First-principles data

| formula | space group | system | method | remark | result |
|---|---|---|---|---|---|
| hydroxylated α-Al2O3(0001) slab bearing 15.3 bridging OH per square nanometer of surface | - | band of the antisymmetric Mo-F stretch of F bonded to Mo (the lower in wavenumber of 2 such; 2 modes per cell) at the reacting site after the step O-MoF5* + H2O → O-MoF4(OH)* + HF (earlier: MoF6 binds at O-H and loses F as HF), 1.4 nm² cell | rev-vdW-DF2 | the product may have lower forms | avg. bond length (stretching bonds) 1.906 angstrom |
| diamond cubic Si | Fd-3m | Ge on Si's site next to N on Si's site, charge -1, atom: Si with 1 N at 1.83 Å and 3 Si at 2.35 to 2.43 Å, 1.8 Å from the defect | r2SCAN ΔSCF | such values missed their lab check; one k-point can split like atoms by about 0.3 eV; the frozen core may make Si's shifts 10 to 20% too large | Si 2p core-level shift relative to the perfect crystal 0.65 eV; initial-state contribution to the Si 2p core-level shift relative to the perfect crystal 0.59 eV; final-state relaxation contribution to the Si 2p BE shift from the perfect-lattice value 0.06 eV |
| a-In-Ga-Zn-O (In:Ga:Zn = 3:2:1) containing an H_i defect | - | 174-atom sample no. 6, Fermi level at the conduction band minimum, against ½H2 | r2SCAN | a learned potential made the glass; not checked against measurements | site-minimum formation energy, charge +1 -1.27 eV; energy of formation at the most favourable site (charge -1, only the hydride included at -1) 0.92 eV |
| TiAl | P4/mmm | free-standing 3.05 nm thick (001) film, indices of the four-atom cell, 15 atomic layers, both faces Al-terminated | r2SCAN | - | relaxed interlayer distance between layers 1 and 2 from the top 1.880 angstrom; relaxed interlayer distance between layers 2 and 3 from the top 2.063 angstrom; relaxed interlayer distance between layers 3 and 4 from the top 2.022 angstrom |
| amorphous SiO2 with 4.1 OH per nm² | - | etch step (*O)3Si(OH) + HCOOH(g) → (*O)2Si(OCHO)(OH) + *OH (HCOOH breaking the Si-O back bond), at the Si that starts bonded to O at 1.59, O at 1.62, O at 1.64 and O at 1.65 Å, whose 1.62 Å bond breaks, 1.45 nm² cell | transition-state theory on r2SCAN+rVV10 | this method missed its lab check on barriers; one patch of a glass that a learned potential made; one site of one small amorphous model; the saddle may be that of another motion; the surface is metastable, as it has a lower form | log10 of the forward rate per vacant site (s⁻¹) from the gas at a reactant partial pressure of 1 Torr and 250 °C -3.8; log10 of the forward rate per vacant site (s⁻¹) from the gas at a reactant partial pressure of 1 Torr and 600 °C -1.7; log10 of the forward rate constant (s⁻¹) at 25 °C, starting from the adsorbed reactant -10.6; log10 of the forward rate constant (s⁻¹) at 250 °C, starting from the adsorbed reactant -0.8; log10 of the forward rate constant (s⁻¹) at 600 °C, starting from the adsorbed reactant 4.5 |
| aqueous reaction in which H2SO4 breaks the Sn-O bond of the Sn(CH3)(OH)2-OSn(OH)2CH3 cluster (a model for a tin-oxo metal oxide resist) | - | 3 further explicit waters, etchant at 1 mol/L, its parts already together, a path on which the metal first binds the new group | LC-ωPBE-D3(BJ)/SMD//B3LYP-D4 | this method missed its lab check; the metal has fewer neighbors than in many solids, so may react far more easily than its film; the metal may hold too few waters; ωB97M-V's barriers on metals are below measured ones; forms with a further bridge, which can be much lower, were left out | Gibbs free energy barrier at 25 °C (largest rise from the reactants or any preceding minimum) 27.8 kJ/mol; base-10 logarithm of the per-bond Eyring rate in s⁻¹ at 25 °C and a pre-associated etchant concentration of 1 mol L⁻¹ 7.9 |
| Si4O5N2 on (001) silicon | - | O atom (bonded to 3 Si at 1.76 to 1.79 Å; 2.5 Å from the defect's centre; 2.3 Å into the Si from the interface) at interstitial H (charge +1; 0.9 Å into the Si from the interface) in a stack | HSE06 ΔSCF | atoms' shifts narrowly missed their lab check; one small model of the interface; includes this model's interface dipole | O 1s binding energy shift relative to the average inside the defect-free amorphous Si4O5N2 0.77 eV |
| pair of neutral Ti and Cd atoms in vacuum | - | lowest electronic state found, relative to the separate atoms | scalar-relativistic r2SCAN | not checked against measurements | interaction energy at a separation of 0.7 Å 573.6 eV; interaction energy at a separation of 0.8 Å 341.3 eV; interaction energy at a separation of 0.9 Å 213.3 eV |
| monoclinic hafnium oxide | P21/c | pair made of N on the O site and C on the O site, charge +2, spin 1/2, on the O site with 3 Hf at a mean 2.08 Å and the O site with 3 Hf at a mean 2.08 Å, about C1 symmetry, nucleus: C with 1 N at 1.24 Å and 2 Hf at 2.27 to 2.38 Å, part of the defect and with the most spin | r2SCAN on HSE06 geometries | - | local spin population from Voronoi analysis 0.405 electrons |
| TaC (tantalum carbide) | Fm-3m | Mn diffusing by the vacancy mechanism, on C's site, paired with a vacancy of C, rich limits set by the pure elements or spontaneous vacancies, ignoring other compounds | PBEsol on r2SCAN geometries | the same calculation in r2SCAN missed its lab check; diffusion in real samples may be far faster | diffusion activation energy at the equilibrium vacancy concentration under Ta-rich conditions 2.00 eV; diffusion activation energy at the equilibrium vacancy concentration under C-rich conditions 2.43 eV |
| a-In-Ga-Zn-O (In:Ga:Zn = 10:1:1) containing an H_i defect | - | charge -1, with H bonded to In at 1.76 Å, and 2.79 Å from the nearest O | r2SCAN | a learned potential made the glass; this method's wavenumbers just missed their lab check | frequency of the highest harmonic H mode 1604 cm-1; net atomic charge of H from Bader analysis -0.39 e |
| amorphous In-Ga-Zn-O (In:Ga:Zn = 2:1:2) | - | O atom (neighbours Ga at 1.85 Å (which has 3 O), In at 2.09 Å (4 O), In at 2.10 Å (6 O); 2.98 Å from the defect) at an O vacancy (charge +1; the missing O was bonded to 1 In, 1 Ga and 1 Zn; nearest metals Ga at 1.9 Å, Zn at 2.1 Å, Zn at 2.6 Å, In at 3.0 Å and Ga at 3.7 Å) | HSE06 on r2SCAN geometries | not checked against measurements; a learned potential made the glass; this form is never the stable one in HSE06 | Fermi contact coupling A_iso of ¹⁷O -63.2 MHz; smallest-magnitude ¹⁷O A-tensor principal component -51.5 MHz; principal ¹⁷O hyperfine coupling constant of intermediate magnitude -52.5 MHz; largest-magnitude principal value of the ¹⁷O hyperfine tensor -85.6 MHz |
| pristine TiN (100) facet | - | surface Ti atom (bonded to 5 N, and to F of the adsorbate; 0.1 Å below the adsorbate-free surface's top heavy atom; one of 2 alike) beside intact adsorbed BF3, coverage 0.86 per nm² | RPBE ΔSCF on r2SCAN+rVV10 geometries | its lab check passed, but had no case like this; its calibration, in a metal, may not carry over | binding energy Eb of the titanium 2p3/2 level with respect to the Fermi energy after calibration to one experimental line 454.87 eV |
| Hf on Mo's site beside a vacancy of Te in free-standing monolayer 2H-MoTe2 | - | - | rev-vdW-DF2 | such values missed their lab check | (−2/−1) charge transition level above the VBM 1.06 eV; (−2/−1) charge transition level below the CBM 0.05 eV; ε(-1/-2) vs. vacuum -4.02 eV |
| adsorbed AlF2 on Pt(111) | - | - | rev-vdW-DF2 | this method missed its lab check | formation energy referenced to solid Al and gas-phase HF and H2 -4.33 eV |
| clean Rh(111) surface | - | surface Rh atom (bonded to 9 Rh, and to Cl of the adsorbate; level with the adsorbate-free surface's top heavy atom; one of 3 alike) beside the adsorbed product of the step TiCl4 → TiCl3* + Cl*, coverage 1.01 per nm² | r2SCAN ΔSCF on r2SCAN+rVV10 geometries | its lab check passed, but had no case like this; the product may have lower forms | binding energy Eb of the rhodium 3d5/2 level with respect to the Fermi energy after calibration to one experimental line 306.91 eV; XPS chemical shift of Rh 3d5/2 from the substrate component -0.31 eV; initial-state contribution to the substrate-referenced rhodium 3d5/2 binding-energy shift -0.38 eV; Rh 3d5/2 final-state shift vs. the substrate line 0.07 eV |
| clean W(110) surface | - | Mo atom (bonded to 6 F) of intact adsorbed MoF6, coverage 0.88 per nm² | PBEsol ΔSCF on r2SCAN+rVV10 geometries | its lab check passed, but had no case like this; partly dissociated, with a bond stretched by over 18%; its calibration, in a metal, may not carry over; at best metastable, as a reacted form is lower; about the mean of a spin-split line; less sure for a transition metal in a compound | binding energy Eb of the molybdenum 3d5/2 level with respect to the Fermi energy after calibration to one experimental line 229.72 eV |
| reaction Ir(MeCp)* + H* → Ir* + MeCpH* on Ir(111) | - | MeCpH: 1-methylcyclopentadiene | harmonic transition-state theory on rev-vdW-DF2 | this method missed its lab check on barriers; the saddle is only one stage's, and another may be higher; a much lower path may exist; DFT didn't follow the whole path | log10(kf/s⁻¹) at 200 °C, per site at unit coverages -8.5; log10(kf/s⁻¹) at 300 °C, per site at unit coverages -5.1; log10(kf/s⁻¹) at 400 °C, per site at unit coverages -2.7; log10 of the reverse reaction rate per site in s⁻¹ at unit coverages and 300 °C 6.7 |
| Ni_Se point defect in suspended monolayer 1T-PtSe2 | - | - | r2SCAN+rVV10 | such values missed their lab check | (0/+1) charge transition level above the VBM -0.13 eV; donor ionization energy (0/+1) 1.71 eV; ε(+1/0) vs. vacuum -6.08 eV; acceptor ionization energy (−1/0) 1.59 eV; (−1/0) charge transition level below the CBM -0.02 eV; ε(0/-1) vs. vacuum -4.36 eV |
| SrZn2Ge2 (strontium zinc germanide) | I4/mmm | r2SCAN structure | HSE06 | - | ⟨vF⟩ 8.52 ×10⁵ m/s |
| an extra Tl atom in amorphous Si3N4 | - | charge +2, mean over cells' lowest sites | r2SCAN | a learned potential made the glass; charge or spin leaves the guest in some cells; the guest binds to a flaw of the glass in some cells | atoms-in-molecules (AIM) charge on Tl 0.85 e; total magnetization 1 μB |
| unsupported 6-cation-layer Hf0.5Zr0.5O2 (001) slab cleaved from the monoclinic P21/c phase | - | Hf and Zr in alternate planes, with 4 H2O taken up on each face per 27 Å² cell | r2SCAN on r2SCAN+rVV10 geometries | the same calculation in r2SCAN+rVV10 missed its lab check | surface formation energy (mean of both faces, relative to the crystal and free H2O at 0 K) -0.9 J m-2; total-energy change on adsorption per H2O added to the pristine slab (negative if stabilizing) -1.064 eV |
| N dangling bond bonded to two Si, close to the interface of Si3N4 on (001) Si | - | 3.4 Å into the amorphous Si3N4 from interface 1 | HSE06 | one site in one model; one charge is only metastable; the glass itself may hold the carrier; this method missed its lab check | thermodynamic charge-state transition energy (0/-1) from the top of the silicon valence band -0.29 eV |
| amorphous In-Ga-Zn-O (In:Ga:Zn = 1:1:2) | - | 18 Ga atoms, defect-free, quenched sample 6 | LAK on r2SCAN geometries | such values missed their lab check; a learned potential made the glass | all-site mean magnitude of C_Q (eQV_zz/h) for ⁷¹Ga 16.1 MHz; magnitude of the ⁷¹Ga quadrupole coupling constant C_Q averaged over the 16 atoms with 4 O nearest neighbors 16.7 MHz |
| the gas-phase dissociative ionization e⁻ + SbI2 → SbI + I⁺ + 2 e⁻ | - | - | PBE0-D3(BJ)//ωB97X-D3(BJ) | not checked against measurements | thermochemical reaction threshold ΔE(0 K) 12.48 eV |
| trisilylamine adsorbed on bare NiSi(010), in the setting Pnma, whose b is the shortest axis | - | coverage 0.89 per nm², intact | rev-vdW-DF2 | may include a relaxation of the slab itself; partly dissociated, with a bond stretched by over 18%; the thin slab distorts; the surface is metastable, as it has a lower form; at best metastable, as a reacted form is lower in r2SCAN+rVV10 | length of the shortest adsorbate-to-surface Si-Ni bond 2.23 angstrom |
| gas-phase ligand exchange Pt(acac)2 + Si2H6 → PtH(acac) + CH3C(O)CHC(CH3)OSiH2SiH3 | - | acac: acetylacetonate | ωB97X-D3(BJ) | - | entropy of the singlet transition state for step 1 of 2 relative to the separated reactants at 298 K and 1 bar -146.9 J/(mol K); zero-point energy contribution to the transition-state enthalpy relative to the separated reactants (singlet pathway, step 1 of 2) 0.4 kJ/mol |
| a-Sc2O3 | - | reaction Sc-O + H2O → Sc-OH + H-O of one molecule with one Sc-O bond, at one 2.11 Å bond picked for a low transition state and for a low product, with the attacked Sc bonded to 6 O, and the leaving O to 4 Sc at angles of 101°, 104° and 113° to the bond | r2SCAN+rVV10 | a learned potential made the glass; the attacked bond doesn't fully break | zero-point energy (ZPE) contribution to the transition state energy, referenced to the isolated molecule and the empty glass 0.01 eV |
| zinc blende GaN with Zr on 6.25% of the cation sites and compensating vacancies on 2.08% of the cation sites | - | stress-free, one quasi-random Ga44Zr3N48 cell | r2SCAN+rVV10 | not checked against measurements | energy relative to the wurtzite-type (B4) structure 23.0 meV per formula unit |
| polar orthorhombic (Pca21) Hf0.5Zr0.5O2 with Ba on 3.12% of the cation sites and compensating vacancies on 1.56% of the O sites | - | (001) film at +1% biaxial strain, one quasi-random Zr16Hf15BaO63 cell, single domain, axis 1 the long one and 3 along the polarization as counted from fluorite | PBEsol | not checked against measurements | stiffness coefficient C44 81 GPa; stiffness coefficient C55 74 GPa; stiffness coefficient C66 103 GPa |
| SiGe (F-43m) with B replacing 0.926% of the Ge atoms (2.2×10²⁰ cm⁻³) | - | ordered alloy, periodic array of neutral dopants, at the undoped r2SCAN lattice, no spin-orbit coupling | LAK on r2SCAN geometries | not checked against measurements | Ω_cell × rms hole–dopant matrix element Mkk′ for k and k′ 0.38 Å⁻¹ apart at 0.14 eV from the band edge 47 eV Å³ |
| a-In-Ga-Zn-O (In:Ga:Zn = 1:3:6) containing an H_i defect | - | - | HSE06 (relaxed in HSE06) | a learned potential made the glass; not checked against measurements; only 16 of 32 sites gave a value; a larger cell would probably lower r2SCAN's barrier at some sites | standard deviation over sites of the lowest single-hop barrier, charge -1, from H on metal to a hydroxyl 0.33 eV |